oxygen vacancy with added nitrogen near the interface between GeO₂ and (001) germanium, 0.4 Å deep in a-GeO₂, measured from interface 1 / HISS (remark: one site in one model; the same calculation in HSE06 missed its lab check) / ε(+1/-1) − E_VBM, Ge 0.16 eV
near-interface Ge vacancy in HfO₂/Ge(001), 4.7 Å into the germanium beneath its HfO₂-covered top (001) surface (interface 1), position bonded to 4 Ge / HSE06 hybrid DFT (remark: one site in one model; one charge is only metastable; not converged with the cell's size; this method missed its lab check) / ε(-2/-3) − E_VBM, Ge 0.74 eV / (-2/-3) charge transition level below the CBM of Ge -0.07 eV / ε(-2/-3) − E_VBM, a-HfO₂ 2.57 eV / depth of the (-2/-3) defect level below the conduction band edge of amorphous HfO₂ 2.98 eV / ε(-3/-4) − E_VBM, Ge 1.02 eV / (-3/-4) charge transition level below the CBM of Ge -0.36 eV